DFT results

r2SCAN molecular dynamics run on bare TiN(100), one impact of a neutral 15 eV Ar atom, incident along the normal, aimed at a point 0.1 Å from the highest atom, which is N, on a line that passes 0.10 Å from N at the top and 0.10 Å from Ti 2.2 Å below the top, slab at 0 K, depths below the host's highest atom, negative above it (remark: one trajectory, not a mean) finished: change in potential energy ΔU at t = 1.3 fs = -0.03 eV, change in potential energy ΔU at t = 8.9 fs = 0.08 eV, change in potential energy ΔU at t = 16.7 fs = 1.13 eV, change in potential energy ΔU at t = 25.2 fs = 5.11 eV, change in potential energy ΔU at t = 44.6 fs = 10.13 eV, change in potential energy ΔU at t = 47.2 fs = 10.44 eV